Calculated properties

Hf4GaSn (P4/mcc), 1 + 1 superlattice by LAK → reflectance at 589 nm 40.29 %, refractive index at 589 nm 3.102, extinction coefficient at 589 nm 1.988, extinction coefficient at 193 nm 2.245
TaTiW2 (Pmma), 4 + 4 superlattice by DFT-PBEsol → reflectance at 589 nm 51.35 %, refractive index at 589 nm 2.830, extinction coefficient at 589 nm 2.932, refractive index at 193 nm 1.103, extinction coefficient at 193 nm 3.115
orthorhombic ordered SnMo₀.₅W₀.₅O₄ (Imm2), superlattice with a 1 + 1 repeat by DFT-PBEsol (remark: doubtful) → reflectance at 589 nm 8.588 %, refractive index at 589 nm 1.541, extinction coefficient at 589 nm 0.535, refractive index at 193 nm 1.920, extinction coefficient at 193 nm 1.085
cubic GaFeMnMo (F-43m) by DFT-PBEsol → reflectance at 589 nm 64.75 %, refractive index at 193 nm 1.469
orthorhombic ordered Cd₀.₅Hg₀.₅SnSe (Pccm), superlattice with a 1 + 1 repeat by PBEsol+D3(BJ) → reflectance at 589 nm 57.97 %, extinction coefficient at 589 nm 3.592, refractive index at 193 nm 0.908, extinction coefficient at 193 nm 1.548
hexagonal AuSrAs (P6₃/mmc) by DFT (LDA) → reflectance at 589 nm 49.53 %, refractive index at 589 nm 3.757, extinction coefficient at 589 nm 2.674, refractive index at 193 nm 1.633, extinction coefficient at 193 nm 1.623
rock-salt cadmium(II) telluride (Fm-3m) by r²SCAN-L → reflectance at 589 nm 41.11 %, refractive index at 589 nm 4.303, extinction coefficient at 589 nm 1.051, refractive index at 193 nm 1.719, extinction coefficient at 193 nm 1.361; vs experimental value: CdTe (F-43m): refractive index = 2.69 (at 5000 nm)
AgO (C2/m) by TASK → reflectance at 589 nm 37.95 %, refractive index at 589 nm 1.705, extinction coefficient at 589 nm 1.917, refractive index at 193 nm 1.408, extinction coefficient at 193 nm 0.769
tetragonal BiLu₂O₂ (I4/mmm) by DFT-r2SCAN (remark: doubtful) → reflectance at 589 nm 5.835 %, refractive index at 589 nm 0.760
trigonal Ni₃Fe₃C₂ (P321), superlattice with a 1 + 1 repeat by DFT-r2SCAN (remark: doubtful) → reflectance at 589 nm 53.19 %, refractive index at 589 nm 3.146, extinction coefficient at 589 nm 3.113, refractive index at 193 nm 1.579, extinction coefficient at 193 nm 2.005
tetragonal Pt₄La (I4/mmm) by LAK → reflectance at 589 nm 55.17 %, refractive index at 589 nm 3.309, extinction coefficient at 589 nm 3.310, refractive index at 193 nm 1.249, extinction coefficient at 193 nm 2.046
hexagonal CrC (chromium monocarbide) (P6₃/mmc) by DFT-r2SCAN → reflectance at 589 nm 53.60 %, refractive index at 589 nm 3.337, refractive index at 193 nm 2.322, extinction coefficient at 193 nm 2.676